{"formula": "La6RhIr2N (lanthanum rhodium iridium nitride)", "sg": "R3", "xc": "r2SCAN", "interband contribution to ε_2 at 0.5 eV": 55, "interband contribution to ε_2 at 0.75 eV": 38, "interband contribution to ε_2 at 1 eV": 29, "interband contribution to ε_2 at 1.25 eV": 21, "interband contribution to ε_2 at 1.5 eV": 19, "interband contribution to ε_2 at 2 eV": 13}
{"formula": "La2PdCuGe4 (lanthanum palladium copper germanide)", "sg": "Amm2", "xc": "r2SCAN", "interband contribution to ε_2 at 0.5 eV": 76, "interband contribution to ε_2 at 0.75 eV": 49, "interband contribution to ε_2 at 1 eV": 42, "interband contribution to ε_2 at 1.25 eV": 28, "interband contribution to ε_2 at 1.5 eV": 21, "interband contribution to ε_2 at 2 eV": 18}
{"formula": "BaZnGa intermetallic", "sg": "Cmce", "xc": "r2SCAN", "interband contribution to ε_2 at 3 eV": 7.3, "interband contribution to ε_2 at 5 eV": 5.9}
{"formula": "PtCuZn3Sn2 intermetallic", "sg": "P63/mmc", "xc": "r2SCAN", "interband contribution to ε_2 at 3 eV": 12, "interband contribution to ε_2 at 5 eV": 6.5}